Computed values

r²SCAN gives the recoil ejection of H from the surface of (2×1)-reconstructed Si(100) surface with one H per dimer atom, to which 2.5 HCl per nm² are then added (H atom 0.32 Å below the topmost atom, with 1 H-Si bond to the surface, recoil along the outward surface normal, 1.18 nm² cell, 0 K) (remark: Bader's method divides the host's own bonds unreliably) a mean Bader charge of the Si bonded to it (before the kick) of 1.83 e.